Simulation summary

compound, space group, case, method, remark, ionization potential [eV], experiment
AuInTe2, -, two-dimensional structure, HSE12, -, 6.37, -
BiScTe3, R3m, "two-dimensional structure, number of layers: 2", DFT (LDA), doubtful, 5.37, -
(100) SrCu2SiS4 surface, I-42m, 9.2-Å-thick slab, HSE03, -, 5.59, -
YSiTe3, -, "neutral Si on the Te site in a sheet, supercell of 40 atoms", DFT-r2SCAN, -, 5.82, -
(10-10) KCrS2 surface, P-3m1, 12.4-Å-thick slab, SCAN, -, 4.31, -
W2S3Te, Cm, "two-dimensional structure, 1 layer thick", HISS, doubtful, 6.41, -
Sb2Te5, -, "neutral Sb on the Te site (4-fold site) in a sheet, supercell of 35 atoms", SOGGA, -, 4.92, -
(001) ScSeS surface, C2/m, 10.1-Å-thick slab, DFT-r2SCAN, -, 5.43, -
(100) Mg2CdSe2Te surface, Cmc21, 19.6-Å-thick slab, DFT-PBEsol, -, 5.89, -
Hf2S3Se, Pm, "two-dimensional structure, number of layers: 4", HSE06+D3, doubtful, 6.62, -
tetragonal BiOBr, P4/nmm, "sheet, 2 layers", rev-vdW-DF2, -, 7.32, "BiOBr (P4/nmm): ionisation energy = 5.94 eV (as-prepared powder, UPS)"
(100) Na2AgPO4 surface, I-42m, 9.6-Å-thick slab, DFT-r2SCAN, -, 4.95, -
(100) GaAl2As3 surface, Cmc21, 12.0-Å-thick slab, PBEsol+D3(BJ), -, 5.23, -
SrS3, P-421m, "(100) surface, 13.3 Å film", DFT-HSE06, -, 5.88, -
(110) CdZnS2 surface, I-42d, 4.0-Å-thick slab, DFT-HSE06, -, 6.74, -
(001) V2TiO5 surface, Cmcm, 9.7-Å-thick slab, DFT-r2SCAN, -, 3.83, -
alpha-HGaO2, Pnma, "(010) surface, 7.4 Å film", r2SCAN+D3(BJ), -, 6.94, -
(010) NiV2O6 surface, Amm2, 8.0-Å-thick slab, r2SCAN+rVV10, -, 7.08, -
NaYSSe, R3m, "(11-20) surface, 4.0 Å film", DFT-r2SCAN, -, 5.79, -
Rb2P2MnS6, P21/c, "(010) surface, 6.1 Å film", DFT (LDA), -, 4.07, -
(100) MgNiO3 surface, Pnma, 7.7-Å-thick slab, HSEsol, doubtful: this k-mesh is coarse for a metal, 7.34, -
ZrPt4S5Se5, Cm, "two-dimensional structure, number of layers: 2", HISS+SOC, doubtful, 6.31, -
(10-10) Rb2Sb2Al2O7 surface, P-3m1, 14.8-Å-thick slab, DFT-PBEsol, -, 4.10, -
V2O5, C2/m, "two-dimensional structure, number of layers: 2", optB86b-vdW, -, 8.90, -